bcc caesium
functional: AM05
remark: from a calculation that gave no moduli
C11: 2.1 GPa
C12: 1.7 GPa
C13: 1.7 GPa
C33: 2.1 GPa
C44: 1.4 GPa
C66: 1.4 GPa
experiment: C11 = 2.47 GPa (bcc, single crystal, 78 K), C12 = 2.06 GPa (cubic, single crystal, 78 K), C44 = 1.48 GPa (bcc, single crystal, 78 K)